DFT results

DFT-PBEsol predicts that Co8Cu2TaTi in R3m, no. 160 has a cell length a of 4.599 Å and a c lattice constant of 22.55 Å.

DFT-PBEsol predicts that carbon replacing nitrogen (5-fold site) in AgN4Sc2Ti in P-6m2, no. 187 (x_C = 6.25%) has a cell length a of 3.580 Å, a c lattice constant of 9.220 Å, an average distance from the dopant site to its 5 nearest neighbors of 2.140 Å and a volumetric strain based on volume per atom of 0.308 %.

PBE+D3(BJ) gives HfS2Se2Zr in P3m1, no. 156 a cell length a of 3.672 Å and a c lattice constant of 11.81 Å.

DFT (r2SCAN) gives nickel replacing cobalt in Co3IrSi4 in R3, no. 146 (x_Ni = 8.33%) a cell length a of 6.344 Å, a c lattice constant of 7.795 Å, an average distance from the dopant site to its 13 nearest neighbors of 2.573 Å and a volumetric strain based on volume per atom of 0.221 %.

PBE+D3(BJ) gives arsenic replacing sulfur (next to 3 Mo) in MoNbS2Se2 in P3m1, no. 156 (biaxial ε_∥ = -0.8% on (0001), doping level 1/8) a cell length a of 3.260 Å, a c lattice constant of 12.21 Å, an average distance from the dopant site to its 3 nearest neighbors of 2.547 Å and a volumetric strain based on volume per atom of -1.233 %.

DFT-PBE predicts that ordered Hf0.5Zr0.5N in P4/mmm, no. 123 has a cell length a of 3.229 Å, a c lattice constant of 4.572 Å, a density of 10.37 g/cm³, a nearest-neighbor distance averaged over all atoms of 2.283 Å and a smallest interatomic separation of 2.283 Å.

DFT-PBE predicts that mercury replacing aluminum in AlGaIn2O6 in R3, no. 146 (1/4 substitution) has a cell length a of 5.338 Å, a c lattice constant of 14.15 Å, an average distance from the dopant site to its 6 nearest neighbors of 2.306 Å and a volumetric strain based on volume per atom of 5.450 %.

DFT-PBEsol predicts that CoNi3Si4 in Pm, no. 6 (+2% biaxial strain in the (100) plane, indexed on the ordered cell) has a cell length a of 5.041 Å, a unit-cell parameter b of 3.304 Å and a c lattice constant of 5.738 Å.

DFT-PBE predicts that Na2LiF3 in P-3m1 has a cell length a of 3.182 Å and a c lattice constant of 7.876 Å.

DFT-PBEsol predicts that La substituting for Mg in MgCd2ZnO4 in P3m1 (1 in 4) has a cell length a of 3.459 Å, a c lattice constant of 11.26 Å, an average distance from the dopant site to its 4 nearest neighbors of 2.261 Å and a volumetric strain based on volume per atom of 4.305 %.

DFT-PBE predicts that CdCu2GeTe4 in C2, no. 5 (at a (110) biaxial strain of +0.75%) has a cell length a of 8.692 Å, a unit-cell parameter b of 12.50 Å and a c lattice constant of 6.186 Å.

DFT-PBE gives Ni2Sb2SrTi in R3m, no. 160 a cell length a of 4.316 Å, a c lattice constant of 24.22 Å, a density of 6.330 g/cm³, a nearest-neighbor distance averaged over all atoms of 2.562 Å and a smallest interatomic separation of 2.282 Å.